PBEsol on rescaled r2SCAN geometries run on Ru in #194, unsupported (10-10) film with a thickness of 1.17 nm, made, 10 atomic layers thick, both surfaces Ru-terminated and cut 0.78 Å above the subsurface layer, top surface covered by an ordered Cl overlayer of 8.7 atoms nm⁻² (remark: not checked against measurements; the adsorbed atoms are so close that they probably repel and overlap) finished: adsorption energy per Cl atom relative to ½ Cl2 (negative = bound, no ZPE) = -1.75 eV